Simulation summary

* Zn2VN3 (Cmc21): an optimally tuned hybrid (PBE-based) tuned short-range Fock exchange fraction α 14.6 %, Wannier spread Ω of the orbital used for tuning 1.72 Å²
* Er6C3Te2 (P-3m1): DFT-r2SCAN shear modulus G 49 GPa, elastic modulus (E) 123 GPa
* Li2CdAl (Pmma, orthorhombic): DFT-r2SCAN TD-DFT optical penetration depth δ_p at λ = 30.4 nm 40.2 nm, TD-DFT optical penetration depth δ_p at λ = 58.4 nm 40.9 nm, TDDFT reflectance at 30.4 nm 0.10 %, TDDFT reflectance at 58.4 nm 0.72 %
* Ba2MgTe3 (Pnma): DFT-r2SCAN bulk modulus 31 GPa